* Tl3SbS3 (R3m), ε_[11-20] = +1.5%, uniaxial: DFT-r2SCAN volume 29.2 Å^3/atom
* Cs2PbSnI6 (Pmc21), biaxially strained by +0.75% in the (001) plane: DFT-PBE effective mass of electrons 0.51 m_e
* SrPbTi2O6 (P4/mmm): DFT (LDA) volume 11.6 Å^3/atom
* Cs2TaNbO6 (Pmm2), -3.6% biaxial strain in the (001) plane: DFT-PBE (remark: doubtful) orientationally averaged effective hole mass (harmonic average) 1.544 m_e
* Li4Mg (C2/m), biaxially strained by +3% in the (001) plane: rSCAN average DOS within approximately ±0.2 eV of the Fermi level 0.465 states/eV per atom
* CuCo2Ni (Pmm2): DFT-r2SCAN net spin moment 1.08 μ_B/atom
* ordered Sn0.5Ge0.5 (F-43m): rev-vdW-DF2 Hill-averaged shear modulus G_H 27.02 GPa, E_Hill 66.90 GPa, stiffness matrix element C11 68.50 GPa, stiffness matrix element C12 29.65 GPa, stiffness matrix element C44 33.69 GPa
* SnSe2, sheet: DFT-PBE (remark: without LO-TO splitting) ω_max(Γ) 250 cm⁻¹
* ordered Hf0.5Ti0.5O2 (I-4m2): GW (G0W0 from PBEsol) computed minimum vertical band gap 4.429 eV
* Zr2PtNiSn2 (R3m), +3% strain along [1-100], no Poisson relaxation: GW (G0W0 from PBE) computed electronic band gap 0.89 eV
* C13Si3 (P3m1): DFT-PBEsol mass per unit volume 3.451 g cm⁻³, mean distance to the closest neighbouring atom 1.627 Å, cell length a 2.580 Å, length of lattice vector c 20.06 Å, mean distance between the carbon site and the 4 closest atoms 1.601 Å
* CuBi2S4, sheet: DFT (LDA) electron work function 6.10 eV